compound; method; remark; bond strength as the dissociation enthalpy at T = 298 K [kJ/mol]
gas-phase reaction NbHCl4 → NbCl4 + H; CCSD(T)//PBE0-D3(BJ); not checked against measurements; 194.6
gas-phase reaction SiF3(NEtMe) → SiF2(NEtMe) + F; r²SCAN-D4//PBE0-D3(BJ); -; 659.0